DFT results

Q: What does DFT-r2SCAN give for Mo3AlC (space group Cmcm)?
A: The magnetic moment per atom is 0.00 μ_B/atom.

Task: estimate the r²SCAN+rVV10 result for IrTaSi (space group F-43m).
Answer: magnetic moment per atom 0.00 μ_B/atom

Q: What does r²SCAN+rVV10 give for Hg2Zn3Se3 (space group Pmm2)?
A: The magnetic moment per atom is 0.00 μ_B/atom.

Q: What does DFT-r2SCAN give for ZrPdPt2 (space group P4/mmm)?
A: The magnetic moment per atom is 0.00 μ_B/atom.

Task: estimate the DFT-r2SCAN result for Ga$_{2}$Cs$_{5}$ (space group P4/mmm) (remark: the magnetic order is undecided).
Answer: magnetic moment per atom 0.05 μ_B/atom

Task: estimate the r²SCAN+rVV10 result for BiCdSrCs$_{2}$As (space group Pmc2$_{1}$).
Answer: magnetic moment per atom 0.00 μ_B/atom

Task: estimate the DFT-r2SCAN result for SnSb$_{4}$As$_{3}$ (space group R3m).
Answer: magnetic moment per atom 0.00 μ_B/atom

Q: What does DFT-r2SCAN give for Al$_{2}$MgAs$_{2}$ (space group R-3m)?
A: The magnetic moment per atom is 0.00 μ_B/atom.